DFT results

With rVV10, we obtain for Te at the S position (site 1 of 2) in 4Hb-tantalum disulfide (1 out of 24) a substitution energy of 1.47 eV.
With r²SCAN+D3(BJ), we obtain for SeS$_3$ [P1, no. 1] a volume of 25.7 Å³/atom.
With MACE-MPA-0 (machine-learned potential), we obtain for Ge substituting for C in Nb2C [Pnma] (1 in 8) a substitution energy of 3.17 eV.
Calculations on the (100) surface of BaSnNb2O8 [C2/m] (13.5 Å film) with HSE06 yield a surface energy of 1.69 J/m2.
With PBEsol, we obtain for Co at the Al position in intermetallic MoAl$_{12}$ [Im$\bar{3}$, no. 204] (with 8.33% cobalt) a lattice constant a of 7.432 Å, a mean distance from the doped site to its 11 nearest neighbours of 2.700 Å and a change in volume per atom of -4.111 %.
With HISS, we obtain for the (10$\bar{1}$0) surface of intermetallic MgHf$_2$Pt$_4$Zn [R$\bar{3}$m, no. 166] (3.9-Å-thick slab) a work function of 4.09 eV.
With r2SCAN, we obtain for a neutral K vacancy in KBa2BiO [P4/mmm] (40-atom cell, from the pure elements) a defect formation energy of 1.62 eV.
Calculations on Ga at the In position (site 2 of 2) in intermetallic SrLa$_5$In$_4$ [P4/mmm, no. 123] (1 out of 16) with r2SCAN yield a substitution energy of 0.11 eV.
Calculations on intermetallic Nb$_2$FePd [P4/mmm, no. 123] with MACE-MPA-0 (machine-learned potential) yield a lowest optical phonon at the zone centre (negative if imaginary) of 73.65 cm⁻¹.
With HSE12s, we obtain for BaSr$_2$Te$_3$ (barium strontium telluride) [C2/c, no. 15] a bulk modulus of 33 GPa.
Calculations on Mg$_5$STe$_4$ [I$\bar{4}$m2, no. 119] with optB86b-vdW yield a mean electron mass of 0.21 m_e.
Calculations on Si at the Bi position in Ca$_4$BiTe$_2$I [I4/mmm, no. 139] (1 out of 4) with PBEsol (remark: doubtful) yield a net spin moment of the cell of 0.246 μB and a largest spin moment on one atom of 0.085 μB.